Simulation summary

F-for-O substitution in amorphous Ga-Zn oxide with 1 Ga to every 1 Zn, 4-site mean, cations around the defect anion: 1 Ga and 2 Zn, E_C − E_F = 0, ref. ½F2 and ½O2 by hybrid DFT (HSE06) (remark: a learned potential made the glass; not checked against measurements) => defect formation energy, q = +1 -0.40 eV
aqueous cleavage of the Si-H bond of SiH(NH2)2-H (a cluster model of hydrogen-rich nitride or polysilazane) by HF, 1 M etchant, 3 more waters treated explicitly, associative channel by B3LYP-D4/C-PCM (remark: this method missed its lab check; probably overstates the barrier, as another protonated group would leave first) => Gibbs free energy at 25 °C of the upper point relative to the lower point (points taken from the ωB97M-V barrier) 93.0 kJ/mol
a shorted capacitor of tetragonal (P4mm) KNbO3 (001) between Ru-ended RuAl(001) electrodes, 16 cation planes thick, ending in NbO2 below and KO above, CsCl-type RuAl strained to fit the film, abrupt single-domain model, polarized away from the top interface, planes counted from the interface that the polarization points away from by r2SCAN+rVV10 (remark: not checked against measurements; the electrode is strained by up to 5.8%) => Bader charge averaged over the cations in cation plane 13 0.83 e, Bader charge averaged over the cations in cation plane 14 2.84 e, Bader charge averaged over the cations in cation plane 15 0.83 e, Bader charge averaged over the cations in cation plane 16 2.37 e
the intermediate in the aqueous cleavage of the Si-N bond of Si(NHSiH3)(OH)2-NHSiH3 (a cluster model of silicon nitride) by H2PO4⁻, 3 further explicit waters, etchant at 1 mol/L, associative path; at this point: adduct by ωB97M-V/SMD//B3LYP-D4 => WBI of the Si–N bond to the leaving group 0.37, net atomic charge of the silicon centre from intrinsic atomic orbitals 1.80 e, charge of the departing N atom in the intrinsic atomic orbital basis -0.94 e